clean TiN(100), reaction SiMe2(C2H4CF3)(NMe2) → SiMe2(C2H4CF3)* + NMe2* (SiMe2(C2H4CF3)(NMe2) = (dimethylamino)dimethyl(3,3,3-trifluoropropyl)silane), A = 1.16 nm² per cell
functional: r2SCAN+rVV10
Si-N distance at the transition state (a bond that the reaction breaks): 1.98 Å
lower bound on the transition state's imaginary frequency: 98 cm-1

alpha-cristobalite SiO2(101) with 4.9 surface Si-H sites/nm², reaction Si-H* + HfCp(NMe2)3 → Si-NMe2* + HfH(C5H5)(NMe2)2 (HfCp(NMe2)3 = (cyclopentadienyl)tris(dimethylamido)hafnium), A = 1.63 nm² per cell
functional: r2SCAN+rVV10
Si-N distance at the transition state (a bond that the reaction forms): 1.80 Å
Hf-H distance at the transition state (a bond that the reaction forms): 1.94 Å
Si-H distance at the transition state (a bond that the reaction breaks): 2.21 Å
Hf-N distance at the transition state (a bond that the reaction breaks): 2.36 Å
lower bound on the transition state's imaginary frequency: 92 cm-1
zero-point correction to the transition-state energy (relative to the separated reactants): 0.05 eV

(0001) face of 4H-SiC with a single hydrogen atom on every outermost silicon, reaction Si-H* + Hf(NEtMe)4 → Si-NEtMe* + HfH(NEtMe)3 (Hf(NEtMe)4 = tetrakis(ethylmethylamido)hafnium), A = 1.56 nm² per cell
functional: r2SCAN+rVV10
remark: on the hexagonally stacked one of this polytype's two terraces
Si-N distance at the transition state (a bond that the reaction forms): 2.13 Å
Hf-H distance at the transition state (a bond that the reaction forms): 2.40 Å
Si-H distance at the transition state (a bond that the reaction breaks): 1.63 Å
lower bound on the transition state's imaginary frequency: 31 cm-1